Crystal	Space group	Theory	Density of states at the Fermi level [per eV per atom]
Mg17PdGa11	Cm	r²SCAN	0.35
GaMg2Sc	P4/mmm	r²SCAN	0.46
Ca3SrBa3	P6/mmm	r²SCAN	0.85
Ba2Ge3	Cmcm	r²SCAN	0.56